{"compound": "Cu6AuSi2", "space_group": "C2/m, no. 12", "method": "r2SCAN", "wavelength (dip in reflectance) [nm]": 450, "reflectance (dip in reflectance) [%]": 52}
{"compound": "Y2CuZn3Al4", "space_group": "P-4m2, no. 115", "method": "r2SCAN", "wavelength (dip in reflectance) [nm]": 660, "reflectance (dip in reflectance) [%]": 51}
{"compound": "Mg4Rh2AgAu", "space_group": "R-3m, no. 166", "method": "r2SCAN", "wavelength (dip in reflectance) [nm]": 490, "reflectance (dip in reflectance) [%]": 47}
{"compound": "Ca2In3Ga", "space_group": "Pmm2, no. 25", "method": "r2SCAN", "wavelength (dip in reflectance) [nm]": 430, "reflectance (dip in reflectance) [%]": 51}
{"compound": "Fe2RhGa", "space_group": "F-43m, no. 216", "method": "r2SCAN", "wavelength (dip in reflectance) [nm]": 460, "reflectance (dip in reflectance) [%]": 44}
{"compound": "YbCd3O4", "space_group": "Cmmm", "method": "r2SCAN", "wavelength (dip in reflectance) [nm]": 720, "reflectance (dip in reflectance) [%]": 4}
{"compound": "Ti4Ta2Nb2W", "space_group": "P-1, no. 2", "method": "r2SCAN", "wavelength (dip in reflectance) [nm]": 530, "reflectance (dip in reflectance) [%]": 47}
{"compound": "TiMoS3", "space_group": "P21/m, no. 11", "method": "r2SCAN", "wavelength (dip in reflectance) [nm]": 570, "reflectance (dip in reflectance) [%]": 33}
{"compound": "SrCuGa2Si", "space_group": "Imm2", "method": "r2SCAN", "wavelength (dip in reflectance) [nm]": 680, "reflectance (dip in reflectance) [%]": 46}
{"compound": "ScFe3Ge2", "space_group": "P6/mmm, no. 191", "method": "r2SCAN", "wavelength (dip in reflectance) [nm]": 400, "reflectance (dip in reflectance) [%]": 43}
{"compound": "Cr3RuRh2", "space_group": "P4/mmm, no. 123", "method": "r2SCAN", "wavelength (dip in reflectance) [nm]": 470, "reflectance (dip in reflectance) [%]": 56}
{"compound": "Ca6ZnIn", "space_group": "I4/mmm, no. 139", "method": "r2SCAN", "wavelength (dip in reflectance) [nm]": 420, "reflectance (dip in reflectance) [%]": 40}